Calculated properties

| formula | symmetry | theory | theoretical bandgap [eV] | experiment |
|---|---|---|---|---|
| monoclinic hafnia | C2/m | PBEsol0 | 7.29 | HfO2 (monoclinic, P21/c): band gap = 5.7 eV |